First-principles data

| crystal | space group | system | theory | result |
|---|---|---|---|---|
| SmNiSb2 | #129 | (001) surface | RPBE | C adsorption energy (RPBE) 3.79 eV; O adsorption energy (RPBE) -0.89 eV; RPBE adsorption energy difference E_ads(C) − E_ads(O) 4.67 eV |
| TbNi4Pb | F-43m | (111) surface | RPBE | C adsorption energy (RPBE) 1.58 eV |
| VNi5 | #12 | (13-1) surface | RPBE | C adsorption energy (RPBE) 2.22 eV; O adsorption energy (RPBE) -0.86 eV; RPBE adsorption energy difference E_ads(C) − E_ads(O) 3.08 eV |
| Rh3Ga4Ge3 | #166 | (0001) surface | RPBE | C adsorption energy (RPBE) 3.70 eV; RPBE-calculated adsorption energy E_ads for CH3 0.65 eV; RPBE adsorption energy difference ΔE_C − ΔE_CH3 3.05 eV |
| Pt4SiP7 | #146 | (10-11) surface | RPBE | C adsorption energy (RPBE) 3.37 eV; RPBE-calculated adsorption energy E_ads for CH3 -0.08 eV; RPBE adsorption energy difference ΔE_C − ΔE_CH3 3.45 eV |
| TbCoGe3 | #107 | (100) surface | RPBE | C adsorption energy (RPBE) 2.54 eV; RPBE-calculated adsorption energy E_ads for CH3 0.99 eV; RPBE adsorption energy difference ΔE_C − ΔE_CH3 1.55 eV |
| Lu2CuAgPb2 | #156 | (10-12) surface | RPBE | C adsorption energy (RPBE) 2.35 eV |
| Rh3CuSn2 | #164 | (0001) surface | RPBE | C adsorption energy (RPBE) 2.36 eV |
| HoNiBi2 | P4/nmm | (001) surface | RPBE | C adsorption energy (RPBE) 3.52 eV; RPBE-calculated adsorption energy E_ads for CH3 0.85 eV |
| Yb2Cu2In | P4/mbm | (201) surface | RPBE | C adsorption energy (RPBE) 3.10 eV |
| ZrCo2Si2 | #139 | (103) surface | RPBE | C adsorption energy (RPBE) 2.39 eV |
| Ni31Ge6Si6 | P3 | (0001) surface | RPBE | C adsorption energy (RPBE) 1.35 eV; O adsorption energy (RPBE) 0.38 eV; RPBE adsorption energy difference E_ads(C) − E_ads(O) 0.97 eV |